Computed values

With DFT (r2SCAN), we obtain for MgZn4SeTe4 (space group R3m) a hole eff. mass (directional harmonic avg.) of 0.284 m_e.

With r2SCAN0, we obtain for BaTa2Se2S4 (space group Cm) a theoretical E_g of 2.61 eV.

Calculations on MnSeO4 (manganese selenate) (space group #63) (ε_biax = -0.75% in the (001) plane) with CHGNet 0.3.0 (machine-learned potential) yield a strain-induced change in total energy of 0.336 meV per atom and a ⟨σ_∥⟩ (tension positive) of -0.529 GPa.

Calculations on C7H8N4O (space group #4) with rVV10 yield an average volume per atom of 9.2 A^3/atom.

Calculations on Nb3Mo2CrC2N4 (space group Cm) with MACE-MPA-0 (machine-learned potential) yield an average volume per atom of 10.5 A^3/atom.

Calculations on CaMgAuSi2 (space group I-4m2) with DFT (r2SCAN) yield an elastic constant C33 of 174.7 GPa, an elastic constant C44 of 58.00 GPa, an isotropic Poisson ratio (VRH) of 0.238, a longitudinal sound velocity v_l (polycrystalline) of 5.213 km/s, a v_t (polycrystal) of 3.057 km/s and a θ_D from elastic constants of 376.4 K.

With DFT (r2SCAN), we obtain for Sc2TiCu intermetallic (space group #123) (uniaxial [001] strain of -1.5%) a mean density of states in a window of roughly ±0.2 eV centred on E_F of 1.161 states/eV per atom, an average electron speed at the Fermi level of 2.389 10⁵ m/s, a strain-induced change in total energy of 0.778 meV per atom and an applied uniaxial stress (σ > 0 for tension) of -0.835 GPa.

Calculations on Ag3SH2 (space group #71) with DFT (r2SCAN) yield a density of 6.945 g/cc, a ⟨d_NN⟩ of 2.081 Å, a length of lattice vector a of 2.874 Å, a b of 6.014 Å, a lattice parameter c of 9.897 Å and a H-site bond length averaged over the 4 nearest neighbours of 1.994 Å.